Simulation summary

Q: What does HSE06 give for rhombohedral KErO2 (R-3m)?
A: The magnetic moment is 0.75 μ_B/atom.